DFT results

Formula & Symmetry & Theory & Energy of formation [eV per atom] \\
\hline
Lu3SeP2 & Immm & DFT-HSE06 & -1.86 \\